Computed values

| Compound | Case | Method | Remark | Result |
|---|---|---|---|---|
| bare Cu(111) | reaction Ru(chd)(CO)3 → Ru(chd)(CO)2* + CO* (Ru(chd)(CO)3 = tricarbonyl(1,3-cyclohexadiene)ruthenium) at a full inhibitor layer of pyridine (bound by pyridine → C5H4N* + ½ H2; 4.7 per nm²), less one molecule per cell,, 1.48 nm² cell, gas at 10 Pa | transition-state theory on optB88-vdW//r2SCAN+rVV10 | not checked against measurements; an unconfirmed saddle; the inhibitors move aside, over an unknown barrier; with estimated vibrations | Arrhenius activation energy of the reaction from the adsorbed state (250 °C) 1.89 eV; log10 of the rate constant of the reaction from the adsorbed state in s⁻¹ (250 °C) -5.7; log10 of the reverse rate constant in s⁻¹ (250 °C) 12.4; log10 of the forward rate per site in s⁻¹, ignoring the reverse reaction (250 °C) -12.5 |
| amorphous HfO2 with 6.7 OH per nm² | tetrakis(dimethylamido)hafnium adsorbed on a full inhibitor layer of imidazole (bound by imidazole + OH* → C3H3N2* + H2O; 3.3 per nm²), less one molecule per cell,, 1.19 nm² cell | transition-state theory on HSE06-D3(BJ)//r2SCAN+rVV10 | not checked against measurements; a better pose may have been missed; one patch of a glass that a learned potential made; with estimated vibrations | Arrhenius activation energy of molecular desorption (250 °C) 1.37 eV; log10 of the rate constant of molecular desorption in s⁻¹ (150 °C) 2.8; log10 of the rate constant of molecular desorption in s⁻¹ (250 °C) 5.9; log10 of the rate constant of molecular desorption in s⁻¹ (350 °C) 8.0 |
| distorted bare cubic TaN(100) surface | HfCl4 adsorbed on a full inhibitor layer of (dimethylamino)trimethylsilane (bound by SiMe3(NMe2) → SiC5H14N* + ½ H2; 1.9 per nm²), lateral cell area: 1.54 nm² | transition-state theory on optB88-vdW//r2SCAN+rVV10 | not checked against measurements; its electronic state is in doubt; the ideal slab's distortion is peculiar to this cell; with estimated vibrations | Arrhenius activation energy of molecular desorption (250 °C) 2.37 eV; log10 of the rate constant of molecular desorption in s⁻¹ (150 °C) -10.2; log10 of the rate constant of molecular desorption in s⁻¹ (250 °C) -4.8; log10 of the rate constant of molecular desorption in s⁻¹ (350 °C) -1.2 |
| clean CoSi2(111) whose top three atomic planes are Si, Co and Si, in that order | reaction Hf(NMe2)4 → C8H23HfN4* + H* (by C-H scission; Hf(NMe2)4 = tetrakis(dimethylamido)hafnium) at a full inhibitor layer of butanethiol (bound by BuSH → C4H9S* + H*; 3.6 per nm²), 1.10 nm² supercell, gas pressure 10 Pa | transition-state theory on rev-vdW-DF2//r2SCAN+rVV10 | not checked against measurements; from a constrained structure, not a true saddle; with estimated vibrations | Arrhenius activation energy of the reaction from the adsorbed state (250 °C) 2.04 eV; log10 of the rate constant of the reaction from the adsorbed state in s⁻¹ (250 °C) -13.2; log10 of the reaction probability per collision (250 °C) -26.3 |
| amorphous WO3 with 4.1 OH/nm² (model of the native oxide on W) | reaction Mo(NMe2)4 → Mo(NMe2)3* + NMe2* (Mo(NMe2)4 = tetrakis(dimethylamido)molybdenum), 1.46 nm² supercell, gas pressure 10 Pa | transition-state theory on rev-vdW-DF2//r2SCAN+rVV10 | this method missed its lab check on sticking probabilities; from a constrained structure, not a true saddle; its electronic state is in doubt; one patch of a glass that a learned potential made; with estimated vibrations | log10 of the rate constant of the reaction from the adsorbed state in s⁻¹ (250 °C) 10.3 |
| model of the native oxide film on cobalt, wurtzite CoO(0001) with bridging OH at a surface density of 5.7 nm⁻² | tetrakis(dimethylamido)hafnium adsorbed on a full inhibitor layer of butylphosphonic acid (bound by BuPO3H2 → PC4H10O3* + H*; 2.8 per nm²), less one molecule per cell,, lateral cell area: 1.40 nm² | r2SCAN+rVV10 | not checked against measurements; includes a rearrangement of the surface | molecular adsorption energy (negative if bound) -1.15 eV |
| amorphous Al2O3 with 7.2 OH/nm² | reaction [C6H5N]H* + InMe3 → [C6H5N]InMe2* + CH4 (InMe3 = trimethylindium) at a full inhibitor layer of aniline (bound by aniline + OH* → C6H6N* + H2O; 4.5 per nm²), less one molecule per cell,, lateral cell area: 1.11 nm² | rev-vdW-DF2//r2SCAN+rVV10 | not checked against measurements; one patch of a glass that a learned potential made; the slab has a lower form | transition-state energy (relative to the separated reactants) 0.51 eV; activation barrier (from the adsorbed state) 1.49 eV; reaction energy (from the separated reactants to the adsorbed products) -0.74 eV; reaction energy (from the separated reactants to the separated products) -0.87 eV |
| clean W(110) | reaction Mo(MeCp)(CO)2(NO) → O* + C8H7MoNO2* (Mo(MeCp)(CO)2(NO) = dicarbonyl(methylcyclopentadienyl)(nitrosyl)molybdenum) at a full inhibitor layer of butanethiol (bound by BuSH → C4H9S* + ½ H2; 6.1 per nm²), lateral cell area: 1.48 nm² | optB88-vdW//r2SCAN+rVV10 | not checked against measurements; a structure isn't fully relaxed; from a constrained structure, not a true saddle; the inhibitors move aside, over an unknown barrier | transition-state energy (relative to the separated reactants) 4.51 eV; activation barrier (from the adsorbed state) 5.09 eV |
| amorphous-like RuO2 layer on Ru(0001) with 3.8 surface OH per nm² (modelling Ru's native oxide) | reaction [C5H5N]* + Ru(tmm)(CO)3 → [C5H5N]Ru(tmm)(CO)2* + CO (Ru(tmm)(CO)3 = tricarbonyl(trimethylenemethane)ruthenium) at a full inhibitor layer of pyridine (bound by pyridine → pyridine*; 1.9 per nm²), 1.57 nm² supercell, gas pressure 10 Pa | transition-state theory on rev-vdW-DF2//r2SCAN+rVV10 | not checked against measurements; an upper limit; from a constrained structure, not a true saddle; its electronic state is in doubt; one patch of a glass that a learned potential made; other bonds change too; the reference layer relaxed to a lower form; the true top may be higher; with estimated vibrations | log10 of the rate constant of the reaction from the adsorbed state in s⁻¹ (250 °C) -14.2 |
| Ru(0001) + (2×2)-O_hcp at θ = 1/4 | reaction [C4H9S]* + MoO2Cl2 → Cl* + [C4H9S]MoO2Cl at a full inhibitor layer of butanethiol (bound by BuSH → C4H9S* + ½ H2; 5.7 per nm²), less one molecule per cell,, lateral cell area: 1.76 nm² | r2SCAN+rVV10 | not checked against measurements; the reference layer relaxed to a lower form; the top may be a constrained point on the way into the layer | transition-state energy (relative to the separated reactants) -0.14 eV |
| O-Ru(cymene)(chd·H)*-decorated amorphous Ta2O5 (4.7 OH per nm²), made by O-H* + Ru(cymene)(chd) → O-Ru(cymene)(chd·H)* | H2 adsorbed, lateral cell area: 1.27 nm² | rev-vdW-DF2//r2SCAN+rVV10 | not checked against measurements; one patch of a glass that a learned potential made; the slab has a lower form | molecular adsorption energy (negative if bound) -0.12 eV |
| TiN(100) (clean surface) | bis(cyclopentadienyl)cobalt adsorbed, lateral cell area: 1.16 nm² | optB88-vdW//r2SCAN+rVV10 | not checked against measurements | molecular adsorption energy (negative if bound) -0.93 eV |